Calculated properties

r²SCAN+rVV10 gives S4Sn3 in C2/m a calculated energy gap of 0.46 eV. r²SCAN+rVV10 gives AgAs2Mn5 in Amm2 (remark: the magnetic order is undecided) a highest magnetic moment on any atom of 4.27 μ_B, a magnetisation μ0M of 0.00 T, a modulus of the electron spin polarization P(EF) of 0.00 % and an energy of the lowest non-ferromagnetic order relative to the ferromagnetic state of -120 meV per magnetic atom.